Within HSE06+D3(BJ)//r²SCAN+rVV10, a 2-atom Fe cluster on bare GaN(10-10) (lowest form found, unreacted with the surface) (remark: the same calculation in r2SCAN+rVV10 missed its lab check; the intact adatom is only metastable) is found to have an island binding energy per atom with respect to well-separated adatoms (> 0 if bound) of -0.15 eV and an energy required to detach a single atom from the cluster onto the bare surface as an isolated adatom of -0.29 eV.
Within PBEsol, Bi_2 supported on CH$_3$-passivated Si(111), every top-layer Si atom capped by a single CH$_3$ (most stable cluster geometry obtained, surface reaction not included) (remark: the same calculation in r2SCAN+rVV10 missed its lab check) is found to have an island binding energy per atom with respect to well-separated adatoms (> 0 if bound) of 1.52 eV, an energy required to detach a single atom from the cluster onto the bare surface as an isolated adatom of 3.05 eV and an E$_b$ = (E$_{slab}$ + n E$_{atom}$ − E$_{cluster}$/slab)/n of 1.58 eV.
a 6-atom Nb cluster on Al(111) (lowest form found, unreacted with the surface) was studied in PBEsol (remark: the same calculation in r2SCAN+rVV10 missed its lab check; a larger cell may hold a lower, longer shape; rests on an intact structure that is metastable against reacting with the surface), where its island binding energy per atom with respect to well-separated adatoms (> 0 if bound) equals 1.71 eV, its energy required to detach a single atom from the cluster onto the bare surface as an isolated adatom equals 1.99 eV, its energy per atom above the bulk-metal reference equals 1.48 eV, its E$_{frag}$ (4 + 2 atoms, fragments adsorbed) equals 1.50 eV and its E$_{frag}$ (3 + 3 atoms, fragments adsorbed) equals 1.04 eV.
a 6-atom Ni cluster on bare wurtzite ZnO(10-10) (lowest form found, unreacted with the surface) was studied in r²SCAN+rVV10 (remark: this method missed its lab check; the intact adatom is only metastable), where its island binding energy per atom with respect to well-separated adatoms (> 0 if bound) equals 0.89 eV and its energy required to detach a single atom from the cluster onto the bare surface as an isolated adatom equals 1.06 eV.